{"compound": "TlCaLaBr₆", "space_group": "No. 163", "method": "r2SCAN+rVV10", "valence-band hole effective mass within the ab plane [m_e]": 0.80, "m*h,∥c [m_e]": 0.84}
{"compound": "LaYNi₂Ga₂", "space_group": "No. 164", "method": "r²SCAN", "average Bader charge of La [e]": 1.46, "average Bader charge of Y [e]": 1.65, "average Bader charge of Ni [e]": -0.93, "average Bader charge of Ga [e]": -0.63}
{"compound": "Ba₂ZrWO₆", "space_group": "No. 139", "method": "HSE06", "computed minimum direct band gap [eV]": 0.49}
{"compound": "RbLi₂YBr₆", "space_group": "No. 146", "method": "r2SCAN+rVV10 shifted to the HSE06 gap", "threshold energy for direct absorption of 1 per micrometer [eV]": 5.55, "computed E_onset − Eg [eV]": 0.02, "threshold energy for direct absorption of 10 per micrometer [eV]": 5.60, "direct absorption coefficient at 589 nm [per μm]": 0.00, "ideal solar conversion efficiency of a 0.5 micron thick PV cell without phonon-assisted absorption [%]": 0.0}
{"compound": "BaPt₅Sn₂", "space_group": "No. 71", "method": "r²SCAN", "electronic DOS at the Fermi energy [per eV per atom]": 0.57}
{"compound": "HfMo₂Fe₉", "space_group": "No. 166", "method": "r²SCAN", "remark": "metallic, and in good metals electrons carry most of the heat", "K/G": 1.87, "longitudinal elastic wave velocity (vl) [km/s]": 5.86, "transverse acoustic velocity [km/s]": 3.28, "average acoustic velocity [km/s]": 3.65, "characteristic Debye temperature Θ [K]": 459, "κ_min [W/m·K]": 1.2}
{"compound": "MgAg₈", "space_group": "No. 139", "method": "r²SCAN", "mean Mg Bader volume [Å3]": 6.2, "mean Ag Bader volume [Å3]": 18.8}
{"compound": "Ti4GaSiC2", "space_group": "P-6m2", "method": "r²SCAN", "N_3d(EF) of Ti in states/(eV·Ti atom)": 0.55, "N_4s(EF) of Ga in states/(eV·Ga atom)": 0.020, "N_4p(EF) of Ga in states/(eV·Ga atom)": 0.15, "N_3p(EF) of Si in states/(eV·Si atom)": 0.12, "N_2p(EF) of C in states/(eV·C atom)": 0.026}
{"compound": "Ta₂MoS₆", "space_group": "No. 8", "method": "HSE06", "computed VBM–CBM gap [eV]": 0.00}
{"compound": "LaAu₄Sb", "space_group": "No. 216", "method": "r²SCAN", "reflectivity for light of wavelength 450 nm [%]": 60, "reflectivity for light of wavelength 550 nm [%]": 58, "reflectivity for light of wavelength 633 nm [%]": 56, "reflectivity for light of wavelength 650 nm [%]": 57}
{"compound": "CaNiCu₂", "space_group": "No. 160", "method": "r²SCAN", "E_f [eV per atom]": -0.06}
{"compound": "Au3SnBi", "space_group": "P21/c", "method": "r²SCAN", "computed VBM–CBM gap [eV]": 0.00}